Within r2SCAN on HSE06 geometries, a Be–Mg defect pair (Be$_{\mathrm{Ga}}$–Mg$_{\mathrm{Ga}}$) in beta-Ga$_{2}$O$_{3}$ (defect charge -1, S = 1/2, Ga positions (4 × O, d$_{avg}$ = 1.84 Å) and (6 × O, d$_{avg}$ = 2.00 Å), ~C1 point symmetry) is found to have a N↑ − N↓ summed over all Be atoms of -0.01 electrons, a N↑ − N↓ summed over all Ga atoms of -0.01 electrons, a N↑ − N↓ summed over all Mg atoms of 0.00 electrons and a N↑ − N↓ summed over all O atoms of 1.03 electrons.

A Be–Mn defect pair (Be$_{\mathrm{Ga}}$–Mn$_{\mathrm{Ga}}$) in wurtzite GaN in P6$_{3}$mc (net charge +1, S = 1 spin state, roughly Cs-symmetric) was studied in PBEsol on HSE06 geometries, where its N↑ − N↓ summed over all Be atoms equals 0.01 electrons, its N↑ − N↓ summed over all Ga atoms equals 0.12 electrons, its N↑ − N↓ summed over all Mn atoms equals 1.76 electrons and its N↑ − N↓ summed over all N atoms equals 0.11 electrons.

Within PBEsol on HSE06 geometries, Be on Si's site next to interstitial O in 4H-SiC in P63mc (4H polytype, charge -1, spin 1/2, on the quasi-cubic site of Si, about Cs symmetry) is found to have a N↑ − N↓ summed over all Be atoms of 0.01 electrons, a N↑ − N↓ summed over all C atoms of 0.80 electrons, a N↑ − N↓ summed over all O atoms of 0.09 electrons and a N↑ − N↓ summed over all Si atoms of 0.10 electrons.